DFT results

ordered Si1.5Ge0.5C in P2
functional: r2SCAN
lattice parameter along the a axis: 4.735 Å
b: 4.773 Å
cell length c: 7.464 Å

Mg1 Se2 Te1 Zn2 in Imm2, bismuth substituting for magnesium (Bi_Mg), 1 of 5 replaced
functional: DD-RSH-CAM
calculated max. energy gap near EF: 1.276 eV
calculated highest occupied to lowest unoccupied eigenvalue gap: 1.276 eV
total magnetic moment per cell: 1 μB
maximum local spin moment: 0.313 μB

B4 Re1 U1 in Cmmm, (0 1 0) face, 13.9 Å thin film
functional: r2SCAN
mean NN distance: 1.987 Å
height difference between the highest and lowest nuclei in the film: 12.77 Å
separation of the closest pair of atoms: 1.731 Å

ordered In0.875Ga0.125Se0.75S0.25 in Pm
functional: HSE06+D3(BJ)
calculated max. energy gap near EF: 1.358 eV
calculated highest occupied to lowest unoccupied eigenvalue gap: 1.358 eV